First-principles data

Ag3Sc3Te2Se4 [C2/m] was studied in PBE0 (remark: doubtful: it includes the strain energy of another functional's geometry), where its energy of mixing from ScAgTe2 and ScAgSe2 in the P-3m1 structure equals 6.023 meV/atom.